harmonic transition-state theory on rev-vdW-DF2 predicts that the reaction NH3* → NH2* + H* on Mo(321) precovered with 2.4 (Cp) per nm² (1.67 nm² cell) (remark: this method missed its lab check on clean surfaces' barriers; the layer has a lower arrangement that the search missed) has a log₁₀ of the forward rate constant kf (s⁻¹) at 200 °C of 7.3, a log₁₀ of the forward rate constant kf (s⁻¹) at 300 °C of 8.2 and a log₁₀ of the forward rate constant kf (s⁻¹) at 400 °C of 8.9.
transition-state theory on r2SCAN+rVV10 gives an individual W atom on the (110) surface of Ag (remark: this method missed its lab check on barriers; the adatom is metastable, as it's lower once it enters or rearranges the surface) a jump rate per path in the next-easiest direction after the easiest at 25 °C of 1.2e-10 s⁻¹, a jump rate per path in the next-easiest direction after the easiest at 100 °C of 3.7e-06 s⁻¹, a jump rate per path in the next-easiest direction after the easiest at 250 °C of 0.48 s⁻¹ and a jump rate per path in the next-easiest direction after the easiest at 400 °C of 320 s⁻¹.